First-principles data

Formula  Symmetry  Theory  Remark  Result
PbSe₂ (lead diselenide)  Pa3̄, cubic  SevenNet-0 (machine-learned potential)  without LO-TO splitting  highest zone-center phonon 229 cm-1
SrAgPO₄  Cmcm, orthorhombic  Hartree-Fock  -  shear modulus (Hill average) 32.92 GPa; Young's modulus (Hill average) 86.07 GPa; highest zone-centre vibration of the computed cell 1183 cm⁻¹; Poisson's ratio (Hill average) 0.307; longitudinal speed of sound in a polycrystal 5.062 km/s; transverse speed of sound in a polycrystal 2.670 km/s